{"formula": "IrF4* → IrF3* + F* on Ir(111)", "xc": "optB88-vdW//rev-vdW-DF2", "remark": "the same calculation in rev-vdW-DF2 missed its lab check", "activation barrier relative to the adsorbed reactant [eV]": 0.33}
{"formula": "the reaction CH3C(C)CC(CH3)CO* → CH3C(C)CCCH3* + CO* on Ru(10-11)", "xc": "r2SCAN+rVV10//rev-vdW-DF2", "remark": "the same calculation in rev-vdW-DF2 missed its lab check", "activation barrier relative to the adsorbed reactant [eV]": 1.15}